DFT (r2SCAN) predicts that AgSc5Se8 (F-43m) has an effective mass of electrons of 0.64 m_0.
hybrid DFT (HSE06) predicts that As2Hg3In3PSe3 (Cm) has an effective mass of electrons of 0.03 m_0.
r²SCAN+SOC predicts that Mg2S4SeZn3 (R3m) has an effective mass of electrons of 0.20 m_0.
mBEEF predicts that KNaTl2Cl4 (P2/m) has an effective mass of electrons of 0.82 m_0.
mBEEF predicts that Zn2SiO4 (I-42m) has an effective mass of electrons of 0.38 m_0.
DFT-PBEsol gives Rb2AgInI4 (P2/m) an effective mass of electrons of 0.42 m_0.
MS2 gives ordered Mg0.8Zn0.2O (Immm) an effective mass of electrons of 0.33 m_0.
MS0 gives AsGaO4 (I41/amd) an effective mass of electrons of 0.20 m_0.
mBJ gives Pb2S2SeSn2Te (Pm) an effective mass of electrons of 0.29 m_0.
HLE17 predicts that HgSe4TeZn4 (Imm2) has an effective mass of electrons of 0.13 m_0.
DFT (r2SCAN) predicts that MgCd3Te2S2 (Fmm2) has an effective mass of electrons of 0.16 m_0.
PBEsol+D3 predicts that F2Mg4O3 (C2/m) has an effective mass of electrons of 0.39 m_0.
HISS gives RbSnInBr5Cl (P1) (remark: doubtful: the cells may differ in a second way, such as a distortion that only some of them made, so their differences needn't come from the stated change) an effective mass of electrons of 0.80 m_0.
SOGGA11 gives AuK2NaO (P4/mmm) an effective mass of electrons of 0.40 m_0.
DFT-PBEsol predicts that HgMgSe4Zn2 (R3m) has an effective mass of electrons of 0.06 m_0.
hybrid DFT (HSE06) gives Li2ZnSiS4 (I-42m) an effective mass of electrons of 0.28 m_0.